- amorphous gallium zinc oxide with an atomic Ga:Zn ratio of 1:1, O atom (bonded to 2 Ga and 1 Zn; 2.84 Å from the defect) at an O vacancy holding one H (charge +1; as H on metal; the missing O was bonded to 1 Ga and 2 Zn; nearest metals Zn at 2.0 Å, Ga at 2.1 Å, Zn at 2.3 Å, Ga at 2.9 Å and Ga at 3.2 Å): r2SCAN (remark: not checked against measurements; a learned potential made the glass; without the cell's charged background, about 0.2 eV higher per unit of positive charge; with the core hole its sign may differ) initial-state ΔBE(O 1s) vs. the O mean in the defect-free film 0.30 eV, O 1s binding energy shift in the initial-state approximation, relative to the same atom without the defect 0.19 eV
- ZrSiO4 (I4_1/amd), O vacancy adjacent to interstitial H, charge -2, spin 1/2, about C1 symmetry, nucleus: O with 1 Si at 1.62 Å and 2 Zr at 2.19 to 2.21 Å, 3.71 Å from the atom with the most spin: HSE06 ¹⁷O A_iso -6.46 MHz, anisotropic ¹⁷O hyperfine coupling constant b (A∥ = a + 2b) -2.16 MHz, electric quadrupole interaction constant eQV_zz/h of O-17 -2.79 MHz, η_EFG 0.87, Voronoi spin population of the atom 0.037 electrons, net s-electron spin within the atom's projector augmented-wave sphere 0.001 electrons
- carbon-doped AlP (F-43m) with a dopant concentration of 3.8×10²⁰ atoms/cm³ (1.56% of the phosphorus replaced), periodic array of neutral dopants, at the undoped r2SCAN lattice, no spin-orbit coupling: r2SCAN (remark: the same calculation in HSE06 missed its lab check) computed doping-induced change in the separation of the host-like conduction and valence band edges -0.009 eV
- GeSe glass, reaction Ge-Se + NH3 → Ge-NH2 + H-Se of one molecule with one Ge-Se bond, at one 2.4 Å bond picked as typical, with the attacked Ge bonded to 2 Se and 2 Ge, and the leaving Se to 2 Ge at an angle of 96° to the bond, with the molecule beside it, before it reacts: r2SCAN+rVV10 (remark: a learned potential made the glass; other bonds change too) distance between the attacked Ge and the leaving Se 2.45 Å, distance of the molecule's nitrogen atom from the attacked germanium atom 3.36 Å, separation between the incoming molecule's N and the transferred H 1.03 Å, Se(leaving)–H(transferred) distance 2.22 Å
- beta-Si3N4, interstitial Rh, charge -2, spin 1/2, about C3h symmetry, nucleus: Si with 4 N at 1.72 to 1.74 Å, 6.05 Å from the atom with the most spin, mean of 6 alike: DD-PBE0 on HSE06 geometries (remark: this charge is never the stable one; the isotropic part lacks core polarization) ²⁹Si isotropic hf coupling (A_xx + A_yy + A_zz)/3 -2.74 MHz, A_dip(²⁹Si) (A∥ = A_iso + 2A_dip) -0.05 MHz
- diamond-cubic Ge (Fd-3m), C on Ge's site next to S on Ge's site, net spin 1 μB at charge +1 and 0 μB at charge 0: DD-r2SCAN (remark: such values missed their lab check) vertical photoluminescence energy for electron capture at charge +1 0.36 eV, vertical optical transition energy for electron ionization at q = 0 0.56 eV, vertical photoluminescence energy for hole capture at charge 0 0.15 eV, vertical optical transition energy for hole ionization at q = +1 0.34 eV
- amorphous gallium zinc oxide (Ga:Zn = 1:2 in atomic ratio) with interstitial hydrogen, 156-atom sample no. 1: HSE06 + transition-state theory with r2SCAN prefactors (remark: a learned potential made the glass; the activation energy is too high, to judge by measurements) base-10 logarithm of the defect diffusivity in cm²/s at 100 °C, Fermi energy at the conduction band edge, with trapping at charge -1 -17.1, base-10 logarithm of the defect diffusivity in cm²/s at 200 °C, Fermi energy at the conduction band edge, with trapping at charge -1 -13.8, base-10 logarithm of the defect diffusivity in cm²/s at 300 °C, Fermi energy at the conduction band edge, with trapping at charge -1 -11.7, base-10 logarithm of the defect diffusivity in cm²/s at 400 °C, Fermi energy at the conduction band edge, with trapping at charge -1 -10.2
- interstitial H near the Al2O3/InAs(001) interface, the InAs being In-terminated, 2.1 Å into the InAs from interface 2, the lower cation-terminated (001) face of InAs against Al2O3, bonded to 1 As at charge +1, bonded to 1 In at charge -1, Fermi level at the VBM of InAs, against H2 molecules: HISS (remark: one site in one model; includes a wider rearrangement of the stack; not converged with the cell's size; not checked against measurements) ΔE_f, charge state +1 -0.41 eV, ΔE_f, charge state -1 1.20 eV
- gas-phase dissociative electron attachment e⁻ + Mg(NH2)(NHtBu) → Mg(NH2)⁻ + NHtBu: B2GP-PLYP-D3(BJ)//ωB97X-D3(BJ) (remark: not checked against measurements) 0 K thermochemical threshold energy 2.37 eV
- amorphous InGaZnO_x (In/Ga/Zn molar ratio 3/2/1), O atom (neighbours Zn at 1.95 Å (which has 5 O), In at 2.02 Å (5 O), In at 2.34 Å (6 O); 1.89 Å from the defect) at an O vacancy (charge +2; the missing O was bonded to 3 In and 1 Ga; nearest metals In at 2.1 Å, In at 2.5 Å, In at 2.5 Å, Ga at 2.8 Å and Ga at 3.7 Å), 1 eV broadening, energy scale calibrated to ZnO's measured peak: r2SCAN with half a core hole (remark: such values missed their lab check; a learned potential made the glass) O K-edge XANES onset energy at σ = 0.25 Mb 530.49 eV, absorption-weighted mean photon energy ⟨E⟩ at the O K edge from 528 to 548 eV 538.23 eV, photon energy of the 1st of 3 absorption maxima at the oxygen K edge 532.9 eV, energy of the 2nd of 3 maxima in the oxygen K-edge X-ray absorption spectrum 538.9 eV, O K-edge photoabsorption peak location (no. 3 of 3) 543.1 eV
- O interstitial near the amorphous Al2O3/amorphous InGaZn4O7 interface, 0.3 Å into the amorphous Al2O3 from interface 2, bonded to 3 Al at charge 0, bonded to 3 Al at charge -2: HSE06 (remark: one site in one model; the defect moves or rebonds away from this site) integrated spin density in charge state -2 0.00 μ_B, shortest bond length of the O atom, to Al, charge state -2 1.729 Å, atomic charge of O in the intrinsic atomic orbital basis, charge state -2 -0.91 e
- monoclinic Ga2O3, Mg replacing Ga adjacent to N replacing O, charge +3, spin 1/2, on the O site with 3 Ga at a mean 1.91 Å and the Ga site with 6 O at a mean 2.00 Å, about C1 symmetry: HSE06 net unpaired spin on all gallium atoms combined 0.03 electrons, net unpaired spin on all magnesium atoms combined 0.01 electrons, net unpaired spin on all nitrogen atoms combined 0.64 electrons, net unpaired spin on all oxygen atoms combined 0.33 electrons
- m-HfO2, Mg replacing Hf adjacent to interstitial H, net spin 1 μB at charge -2 and 0 μB at charge -3, in a metastable form at charge -2: DD-r2SCAN (remark: one charge is never the lowest (negative U); the pair isn't bound at some charges; one vibration describes it poorly; the carrier changes its orbital on the way; such barriers missed their lab check, and real ones can be far lower) E_b (Marcus), electron capture, q = -2 0.01 eV
- α-AlF3(01-12) with an added AlF3 monomer, reaction Al* + 3 F* + 2 CH3CN(g) → AlF3(CH3CN)2(g) at the added Al atom (originally bonded to 5 F), 1.92 nm² cell: r2SCAN+rVV10 (remark: not checked against measurements) overall reaction energy per atom removed 1.55 eV
- bare Al(111) facet, reaction H2 → H* + H* (dissociative adsorption), 1.10 nm² cell: transition-state theory on RPBE//r2SCAN+rVV10 (remark: r2SCAN+rVV10 missed its lab check on barriers) log10 of the reaction rate per free site in s⁻¹ from the gas at 1 Torr and 100 °C -11.1, log10 of the reaction rate per free site in s⁻¹ from the gas at 1 Torr and 200 °C -7.8, log10 of the reaction rate per free site in s⁻¹ from the gas at 1 Torr and 300 °C -5.7, log10 of the reaction rate per free site in s⁻¹ from the gas at 1 Torr and 400 °C -4.2
- gas-phase reaction AlMeCl2(PMe3) → AlMeCl2 + PMe3: a collision-limit estimate on ωB97M-V//PBE0-D3(BJ) (remark: not checked against measurements) upper-bound log10 k(p→∞) at 200 °C, with k in s⁻¹ 5.2, upper-bound log10 k(p→∞) at 300 °C, with k in s⁻¹ 7.6, upper-bound log10 k(p→∞) at 400 °C, with k in s⁻¹ 9.2